DFT results

- triclinic KBa₇Sr₇Gd(O₂)₁₆ (space group P1): DFT-r2SCAN formation energy -2.05 eV atom⁻¹
- rhombohedral GaGeTe (gallium germanium telluride) (space group R3̄m): DFT-HSE06 calculated minimum direct band gap 0.89 eV, calculated SOC-corrected band gap 0.80 eV
- tetragonal Ca₄Be₃(SeO₄)F₁₂ (space group P4̄): r2SCAN+rVV10 magnetization M 0.00 μB/atom
- CuPSe2 (space group P21/c): DFT-r2SCAN optical dielectric constant calculated with r2SCAN 9.65
- tetragonal ScGeTe (space group P4/nmm): DFT-r2SCAN formation energy -0.86 eV atom⁻¹
- cubic Fe₃Co₄Al (space group Im3̄m): r2SCAN, from the Fermi surface mean free-carrier plasma frequency ωpl 5.30 eV
- rhombohedral Ti₉Au₂Si₂C₄N₂ (space group R3̄m): DFT-r2SCAN average volume per atom 12.3 A^3/atom
- rhombohedral Sr₂PdSe (space group R3̄m): DFT-r2SCAN magnetization M 0.00 μB/atom
- trigonal Zn₂ReAs₃O₁₃ (space group P3̄): r2SCAN+rVV10 rigidity modulus 54 GPa, Young's modulus (Y) 138 GPa
- monoclinic TaS (tantalum monosulfide) (space group P2₁/m): r2SCAN+rVV10 density 11.41 g/cm^3, energy of cohesion 6.46 eV atom⁻¹, Fermi-level density of states 0.529 per eV per atom [observed: TaS (phase not stated): density = 9.2 g/cm³]
- tetragonal TiMoSb (space group I4/mmm), (001) facet: DFT-r2SCAN electron work function 4.08 eV
- tetragonal Tl₄UO₅ (space group I4/m), nitrogen at the oxygen position: the study of a defect (r2SCAN, against HSE06's band edges) defect formation energy at mid-gap under the most favorable growth conditions 2.93 eV
- SrLa3Hf2Ru2O12 (space group P1), neutral O vacancy, O-rich: DFT-r2SCAN defect formation enthalpy ΔHf 5.12 eV
- triclinic In₆As₂Se₅S (space group P1): derived from a search for surface states (r2SCAN+rVV10) surface-to-bulk band gap ratio (semilocal DFT) 100 %
- orthorhombic CaFe₂AsN (space group Cmcm): DFT-r2SCAN magnetization M 0.00 μB/atom
- tetragonal La₂CoZnB (space group P4/nmm): r2SCAN+rVV10 average surface energy γ_avg of the Wulff particle 1.21 J m⁻², largest {hkl} Wulff area fraction 33 %, flatness of the Wulff construction 1.44, degree of elongation of the equilibrium particle shape 1, Wulff shape sphericity Ψ 0.92, formation energy of a 5-nanometer particle -0.139 eV atom⁻¹
- tetragonal HgTe (mercury(II) telluride) (space group P4₂/mnm): DFT-HSE06 calculated energy band gap 0.00 eV [observed: HgTe (F-43m): band gap = 0.0 eV (300 K)]
- AuGa2Te5 (space group I4/m), (110) surface, slab: large: learned potential, on a structure that it relaxed and DFT didn't COOH adsorption energy from a machine learning potential (structure relaxed with that potential, not DFT) -0.07 eV, HCOO adsorption energy from a machine learning potential (structure relaxed with that potential, not DFT) -0.13 eV, MLIP adsorption energy difference (COOH minus HCOO) on an MLIP-relaxed structure without DFT relaxation 0.06 eV
- monoclinic Sr₂Cu₂MgTiS₆ (space group P2₁/c), (101̄) facet, against: TiO2: band alignment (HSE06, as a correction to r2SCAN+rVV10) HSE06 conduction band offset at the most stable surface relative to rutile TiO₂ 1.49 eV, hole barrier height from rutile TiO₂ (HSE06) -3.77 eV, lowest energy barrier for charge injection from rutile-phase TiO₂ with the HSE06 hybrid functional -3.77 eV
- cubic AlN (aluminium nitride) (space group Pm3̄n): DFT-r2SCAN density 2.70 g/cm^3, E_hull (compound itself excluded from the hull) 134 meV/atom, energy of cohesion 5.69 eV atom⁻¹ [observed: AlN (P63mc): cohesive energy = 5.76 eV per atom (heats of formation); AlN (wurtzite, P63mc): density = 3.25 g/cm³ (300 K)]
- monoclinic Bi₃SbS₆ (space group P2₁/m): r2SCAN+rVV10 compression modulus 42 GPa
- Na2ZnSi2P4 (space group P-4m2): r2SCAN+rVV10 magnetization M 0.00 μB/atom
- trigonal Sr₆Mn₂TiGe₃O₁₈ (space group P3m1): DFT-r2SCAN largest local moment 2.42 μB, magnetic polarization J 0.00 T, ferromagnetic stabilization energy relative to the lowest competing magnetic order -56 meV per magnetic atom
- hexagonal Ta₉In₃N₄ (space group P6₃/mcm): DFT-r2SCAN rigidity modulus 108 GPa, Young's modulus (Y) 276 GPa